PtGeSb2Te5 (P3m1, #156) was studied in r2SCAN+rVV10, where its computed E_gap equals 0.00 eV.
NaBS2 (P21/c, #14) was studied in DFT-PBEsol (remark: doubtful), where its average electron effective mass equals 0.98 m0.